Simulation summary

- LaPd5Ag2 (I4/mmm), (100) surface, 10.4 Å film: hybrid DFT (HSE06) (remark: doubtful) density of electronic states g(E) within roughly 0.2 eV on either side of the Fermi level 0.195 states/eV per atom
- Hf3CSb (Cmcm): DFT (PBEsol) lowest ω_opt(Γ) (< 0 if imaginary) 85.57 cm^-1
- B2 IrAl (Pm-3m): OFR2 density of electronic states g(E) within roughly 0.4 eV on either side of the Fermi level 0.359 states/eV per atom
- zinc-blende SiSn, Sb_Sn defect, 1 in 16: DFT (r2SCAN) substitution energy E_sub 0.97 eV
- TlCuHfS3 (110) (Cmcm), 3.5 Å film: DFT (r2SCAN) theoretical minimum direct band gap 0.460 eV
- Fe4Co3 (0001) (R-3m), 5.7 Å film: v2-sregTM vacuum work function 4.13 eV
- Zr2Ti3C5 (Immm): DFT (r2SCAN) density of electronic states g(E) within roughly 0.4 eV on either side of the Fermi level 0.144 states/eV per atom
- Y3ScO6 (R-3): DSH theoretical max. energy gap near EF 7.380 eV, theoretical occupied-unoccupied gap 7.380 eV
- TaNb2Ge2 (100) (P4/mbm), 6.8 Å film: hybrid DFT (HSE06) density of electronic states g(E) within roughly 0.2 eV on either side of the Fermi level 0.638 states/eV per atom
- Y2Cu4GaAl3 (P-4m2), Al_Y^0 defect, 30-atom cell: DFT (LDA) density of electronic states g(E) within roughly 0.4 eV on either side of the Fermi level 0.440 states/eV per atom
- CoAgAl3 (P3m1), Si_Al defect (9-fold site), 1 in 27: hybrid DFT (HSE06) density of electronic states g(E) within roughly 0.4 eV on either side of the Fermi level 0.206 states/eV per atom
- Rh3CuAl4 (Pmmm), neutral Al vacancy (next to 4 Cu and 4 Rh), 32-atom cell: DFT (LDA) density of electronic states g(E) within roughly 0.4 eV on either side of the Fermi level 0.400 states/eV per atom